[PBEsol] monoclinic cadmium diphosphate [C2/m]: orientationally averaged effective hole mass (harmonic average) = 1.424 mₑ, G_H = 41.54 GPa, Hill Young's modulus E_H = 111.3 GPa, Hill-averaged Poisson ratio = 0.340, v_L (polycrystal) = 5.957 km s⁻¹
[r2SCAN] Zn3SeTe2 [Imm2]: orientationally averaged effective hole mass (harmonic average) = 0.250 mₑ
[PBEsol] hexagonal rubidium dibromoiodate [P6_3/mmc]: orientationally averaged effective hole mass (harmonic average) = 1.902 mₑ, C11 = 8.85 GPa, C12 = 5.80 GPa, C13 = 7.05 GPa, C33 = 14.27 GPa
[r2SCAN] tetragonal CsIn4Br5 [I4/m]: orientationally averaged effective hole mass (harmonic average) = 0.679 mₑ
[r2SCAN] Lu2BiAsO8 [C2] (remark: doubtful): orientationally averaged effective hole mass (harmonic average) = 1.864 mₑ
[MVS] tetragonal Mg2Cd2ZnTe5 [I-4m2]: orientationally averaged effective hole mass (harmonic average) = 0.406 mₑ
[WC] MgCd2Zn2O5 [Imm2]: orientationally averaged effective hole mass (harmonic average) = 0.414 mₑ
[PBEsol] orthorhombic RbH2SI [Pmma]: orientationally averaged effective hole mass (harmonic average) = 1.122 mₑ, G_H = 2.87 GPa, Hill Young's modulus E_H = 7.70 GPa, highest Γ-point phonon frequency of the simulation cell = 2361 1/cm, Hill-averaged Poisson ratio = 0.340, v_L (polycrystal) = 2.127 km s⁻¹
[vdW-DF-C09] monoclinic MgZnCd2S3Se [Cm]: orientationally averaged effective hole mass (harmonic average) = 0.352 mₑ, energy relative to the composition-weighted average of MgCd3S3Se and MgZn3S3Se in their Cm forms = 0.934 meV per atom
[PBEsol] orthorhombic Cs2Rb2K3NaS4 [Fmm2]: orientationally averaged effective hole mass (harmonic average) = 1.831 mₑ, G_H = 7.82 GPa, Hill Young's modulus E_H = 20.37 GPa, highest Γ-point phonon frequency of the simulation cell = 191.9 1/cm, energy relative to the composition-weighted average of CsRbNa2S2 and CsRbK2S2 in their P4mm forms = 9.396 meV per atom, Hill-averaged Poisson ratio = 0.301
[r2SCAN+D4] rhombohedral Na2LiAu3C6 [R32]: orientationally averaged effective hole mass (harmonic average) = 0.853 mₑ
[LDA+U] triclinic MgZn2In2Se6 [P1]: orientationally averaged effective hole mass (harmonic average) = 0.320 mₑ
[WC] rhombohedral ScTlS2 [R-3m]: orientationally averaged effective hole mass (harmonic average) = 0.316 mₑ
[MN15-L] InBAl3N5 [R3m]: orientationally averaged effective hole mass (harmonic average) = 0.676 mₑ
[HSE06] rhombohedral CdScSbTe [R3m] (remark: doubtful): orientationally averaged effective hole mass (harmonic average) = 1.196 mₑ
[WC] trigonal Ca2PbSe3 [P-3m1]: orientationally averaged effective hole mass (harmonic average) = 0.320 mₑ
[PBEsol] CsRbLi3I5 [Cm]: orientationally averaged effective hole mass (harmonic average) = 0.882 mₑ, G_H = 6.14 GPa, Hill Young's modulus E_H = 15.80 GPa, highest Γ-point phonon frequency of the simulation cell = 311.9 1/cm, energy relative to the composition-weighted average of Cs2Li3I5 and Rb2Li3I5 in their C2/m forms = 0.862 meV per atom, Hill-averaged Poisson ratio = 0.286
[PBEsol] orthorhombic Mg5CdHfO8 [Immm] (remark: doubtful: two programs disagree under PBEsol): orientationally averaged effective hole mass (harmonic average) = 1.492 mₑ
[r2SCAN+D4] monoclinic K3AlGa2Sb3H3 [Cm] (remark: doubtful): orientationally averaged effective hole mass (harmonic average) = 0.201 mₑ
[optB88-vdW] tetragonal GeSi4C5 [I-4m2] (remark: doubtful): orientationally averaged effective hole mass (harmonic average) = 0.496 mₑ
[GAM] rhombohedral CdAlPSe [R3m]: orientationally averaged effective hole mass (harmonic average) = 0.348 mₑ, G_H = 30.27 GPa, Hill Young's modulus E_H = 77.18 GPa, C11 = 100.4 GPa, C12 = 33.94 GPa
[AK13] orthorhombic distrontium silicate [Fddd] (remark: doubtful): orientationally averaged effective hole mass (harmonic average) = 2.723 mₑ
[r2SCAN] Ge3Si11 [I-4m2]: orientationally averaged effective hole mass (harmonic average) = 0.203 mₑ
[mBEEF] triclinic Ru3As7P5 [P1] (remark: doubtful): orientationally averaged effective hole mass (harmonic average) = 0.524 mₑ